Compound	Symmetry	System	measured	Method	Remark	Surface energy [J/m²]
MgCu$_{2}$GeSe$_{4}$	#121	(100) surface, 8.6 Å film	-	PBEsol	-	0.82
TiV$_{3}$	#129	(101) surface, 8.7 Å film	-	HSE06	doubtful: it includes the strain energy of another functional's geometry	2.43
BaSrSi	#216	(110) surface, 13.6 Å film	-	r2SCAN	-	0.55
Fe5Co3Pt2	P4/mmm	(101) surface, 10.8 Å film	-	r2SCAN	-	2.49
MgAg$_{2}$TeSe$_{4}$	#74	(110) surface, 8.3 Å film	-	PET-OMat-S (machine-learned potential)	-	0.20
Ta$_{2}$NbWC$_{4}$	#160	(11$\bar{2}$0) surface, 7.8 Å film	-	PBEsol	-	3.33
CrRh	Cmmm	(100) surface, 11.4 Å film	-	mBEEF	doubtful: it includes the strain energy of another functional's geometry	2.80
Sn$_{2}$MnTe$_{4}$	#12	(100) surface, 20.3 Å film	-	MACE-MPA-0 (machine-learned potential)	-	0.24
SrIn$_{5}$	#65	(100) surface, 7.0 Å film	-	PBEsol	-	0.56
YbHg	#221	(110) surface, 10.4 Å film	-	HSE06	doubtful: it includes the strain energy of another functional's geometry	0.69
FePdNi$_{4}$	#12	(100) surface, 11.3 Å film	-	HSEsol	doubtful: it includes the strain energy of another functional's geometry	2.09
Li$_{2}$Cu$_{2}$TiS$_{4}$	#121	(001) surface, 22.5 Å film	-	r2SCAN+rVV10	-	0.56
YAl	#221	(110) surface, 10.1 Å film	-	HSEsol	doubtful: it includes the strain energy of another functional's geometry	1.25
2H-Ag	-	(10$\bar{1}$1) surface, 4.4 Å film	Ag (Fm-3m): mean surface energy 1.14 J/m² (crystal-vapour)	EAM (force field)	-	0.67
NbCo2B2	Cmc21	(010) surface, 19.0 Å film	-	r2SCAN	-	3.28
SrSnS$_{2}$	#31	(010) surface, 11.8 Å film	-	SevenNet-l3i5 (machine-learned potential)	-	0.31
SrScP	#129	(100) surface, 16.6 Å film	-	HSE03	doubtful: it includes the strain energy of another functional's geometry	0.78
HfTi$_{5}$In$_{6}$	#71	(001) surface, 12.6 Å film	-	r2SCAN	-	1.35
Pt4Cu3	I4/mmm	(100) surface, 5.4 Å film	-	HISS	doubtful: it includes the strain energy of another functional's geometry	1.80
zinc-blende CdSe	#216	(110) surface, 4.3 Å film	-	PBEsol	-	0.29
Cu$_{8}$Ge	#139	(110) surface, 10.7 Å film	-	mBEEF	doubtful: it includes the strain energy of another functional's geometry	1.47
ordered Ga$_{0.8}$Al$_{0.2}$As	#44	(100) surface, 8.1 Å film	-	MACE-MPA-0 (machine-learned potential)	-	0.58
Au$_{3}$Ag$_{3}$Al$_{2}$	#189	(10$\bar{1}$0) surface, 18.8 Å film	-	HSE06	doubtful: it includes the strain energy of another functional's geometry	1.13
ZrS2	Fd-3m	(001) surface, 10.3 Å film	-	PBEsol	-	0.57
Ce$_{2}$Pd$_{2}$Cd	#127	(100) surface, 7.7 Å film	-	PBEsol	-	1.40
ordered In$_{0.5}$Al$_{0.5}$Se	#2	(100) surface, 9.9 Å film	-	r2SCAN	doubtful: it includes the strain energy of another functional's geometry	0.48
Nb$_{4}$SbSe$_{8}$	#216	(001) surface, 15.8 Å film	-	PET-MAD-S 1.6 (machine-learned potential)	-	0.21
Pt$_{2}$NiZn	#139	(100) surface, 3.9 Å film	-	r2SCAN	-	2.00
Hf2Mn3Ga	P63/mmc	(10-10) surface, 12.7 Å film	-	r2SCAN+rVV10	doubtful: it includes the strain energy of another functional's geometry	1.77
MgTa$_{4}$Rh$_{5}$	#123	(101) surface, 11.4 Å film	-	SevenNet-l3i5 (machine-learned potential)	-	1.62
Sc$_{2}$Zr$_{2}$Ag	#139	(110) surface, 9.0 Å film	-	HSE06	doubtful: it includes the strain energy of another functional's geometry	1.25
Al6P5Sb	C2	(100) surface, 17.7 Å film	-	WC	doubtful: it includes the strain energy of another functional's geometry	1.00